{"formula": "MgAgCu2", "sg": "I-4m2", "case": "(100) surface, 5.8 Å film", "xc": "r²SCAN", "surface formation energy [J m-2]": 1.2}
{"formula": "LaFeGe3", "sg": "I4mm", "case": "(100) face, film thickness 6.5 Å", "xc": "PET-OMat-S (machine-learned potential)", "surface formation energy [J m-2]": 1.0}
{"formula": "Ti2TaSi6", "sg": "C222", "case": "(001) face, film thickness 13.1 Å", "xc": "r²SCAN", "surface formation energy [J m-2]": 2.1}
{"formula": "CaAg3Ga3", "sg": "P21/m", "case": "(001) face, film thickness 8.9 Å", "xc": "HSE", "remark": "doubtful: it includes the strain energy of another functional's geometry", "surface formation energy [J m-2]": 0.8}
{"formula": "SrSn2Se3", "sg": "Pmc21", "case": "(110) face, film thickness 11.3 Å", "xc": "MS1", "remark": "doubtful: it includes the strain energy of another functional's geometry", "surface formation energy [J m-2]": 0.3}
{"formula": "Gd2CoAl4Ge2", "sg": "I4/mmm", "case": "(100) face, film thickness 8.2 Å", "xc": "PET-OMat-S (machine-learned potential)", "surface formation energy [J m-2]": 1.2}
{"formula": "delta′-Ti2N", "sg": "I41/amd", "case": "(101) surface, 3.7 Å film", "xc": "HSE", "remark": "doubtful: it includes the strain energy of another functional's geometry", "surface formation energy [J m-2]": 2.6}
{"formula": "Na2Li2SrP2", "sg": "R-3m", "case": "(11-20) face, film thickness 4.4 Å", "xc": "r²SCAN", "surface formation energy [J m-2]": 0.6}